According to r2SCAN meta-GGA, NiCd (space group Fd-3m, cubic) has a net magnetic moment μ of 0.2 μB per atom.
At the r2SCAN meta-GGA level, LaNiIn4 (space group Cmcm) shows a net magnetic moment μ of 0.0 μB per atom.
At the r2SCAN meta-GGA level, SrLa2Co3O9 (space group P-1, triclinic) shows a net magnetic moment μ of 0.5 μB per atom.
At the r2SCAN meta-GGA level, ThIrH3 (space group P21/m, monoclinic) shows a net magnetic moment μ of 0.0 μB per atom.
According to r²SCAN+rVV10, BaAg2Te2 (space group Pnma, orthorhombic) has a net magnetic moment μ of 0.0 μB per atom.
According to r2SCAN meta-GGA, CeTmRu (space group Pnma) (remark: 4f moments left out) has a net magnetic moment μ of 0.0 μB per atom.
At the r²SCAN+rVV10 level, Sc4Bi2O (space group I4/mmm, tetragonal) shows a net magnetic moment μ of 0.0 μB per atom.
At the r2SCAN meta-GGA level, MgBeSe2 (space group Pna21, orthorhombic) shows a net magnetic moment μ of 0.0 μB per atom.
At the r2SCAN meta-GGA level, Li2MgGeTe4 (space group I-4, tetragonal) shows a net magnetic moment μ of 0.0 μB per atom.
According to r²SCAN+rVV10, RhNb9Se20 (space group P-1, triclinic) has a net magnetic moment μ of 0.0 μB per atom.
At the r²SCAN+rVV10 level, K6CdTe4 (space group P63mc, hexagonal) shows a net magnetic moment μ of 0.0 μB per atom.
According to r²SCAN+rVV10, Cu2HgGeTeS3 (space group Cm) has a net magnetic moment μ of 0.0 μB per atom.
According to DFT (PBEsol), ScHf3N4 (space group Pm-3m, cubic) has a net magnetic moment μ of 0.0 μB per atom.
According to r2SCAN meta-GGA, YPtSb (space group F-43m, cubic) has a net magnetic moment μ of 0.0 μB per atom.
According to r²SCANh, ordered Mg0.875Zn0.125GeAs1.5P0.5 (space group P1, triclinic) has a net magnetic moment μ of 0.0 μB per atom.
According to r²SCAN+rVV10, Tl2Hg5Te8 (space group I-4m2, tetragonal) has a net magnetic moment μ of 0.0 μB per atom.
At the r²SCAN+rVV10 level, AcOCl (space group P4/nmm, tetragonal) shows a net magnetic moment μ of 0.0 μB per atom.
At the r2SCAN meta-GGA level, Zr4SiAs (space group P4/mcc, tetragonal) shows a net magnetic moment μ of 0.0 μB per atom.
At the r²SCAN+D4 level, Ta2Te3 (space group C2/m, monoclinic) shows a net magnetic moment μ of 0.0 μB per atom.
According to r2SCAN meta-GGA, LiLuCl4 (space group P2/c, monoclinic) has a net magnetic moment μ of 0.0 μB per atom.
At the r2SCAN meta-GGA level, Hf3Tc2Au (space group P4/mmm, tetragonal) shows a net magnetic moment μ of 0.0 μB per atom.
According to r²SCAN+rVV10, ZrSn2Se4 (space group Pbam, orthorhombic) has a net magnetic moment μ of 0.0 μB per atom.
According to r²SCANh, Sr7Mg16HgP16 (space group Cm, monoclinic) has a net magnetic moment μ of 0.0 μB per atom.
At the r2SCAN meta-GGA level, ScInS3 (space group I41/amd, tetragonal) shows a net magnetic moment μ of 0.0 μB per atom.